We ran HSE06 hybrid DFT on substitutional N on an O site near the amorphous Al2O3/amorphous InGaZn4O7 interface (at a depth of 0.8 Å in amorphous Al2O3 from interface 1, with 2 Al and 1 Zn nearest neighbors) (remark: one site in one model; the glass itself may hold the carrier; this method missed its lab check) and found that its defect level (+1/0) above EV of a-InGaZn4O7 is 0.44 eV, its thermodynamic transition level (+1/0), energy below the conduction band minimum of amorphous InGaZn4O7 is 2.04 eV, its defect level (+1/0) above EV of a-Al2O3 is 0.33 eV and its thermodynamic transition level (+1/0), energy below the conduction band minimum of amorphous Al2O3 is 5.10 eV.